DFT results

According to r2SCAN, Ru2TiSb (I4/mmm) has a ρ_calc of 9.98 g/cc, a decomposition energy ΔEd (compound minus competing phases) of 92 meV atom⁻¹, a cohesion energy of 5.43 eV per atom and a N(EF) of 0.40 per eV per atom.